Computed values

## RhPtGe (F4̄3m)
GGA-PBEsol results
density of states within about 0.4 eV of the Fermi energy: 0.349 states/eV per atom